First-principles data

Compound  Space group  Method  Result
SrGa₂As₂  P2/m  r²SCAN  C11 99.8 GPa; C12 46.1 GPa; C13 22.2 GPa; C22 120 GPa; C23 11.6 GPa; C33 133 GPa
CrCoRh  Cmcm  r²SCAN  3d orbital population per Cr atom (occupied states) 5.0; centre of gravity of the occupied Cr 3d states with respect to the Fermi energy -2.11 eV; 3d orbital population per Co atom (occupied states) 7.7; centre of gravity of the occupied Co 3d states with respect to the Fermi energy -2.56 eV; 4d orbital population per Rh atom (occupied states) 8.3; centre of gravity of the occupied Rh 4d states with respect to the Fermi energy -3.11 eV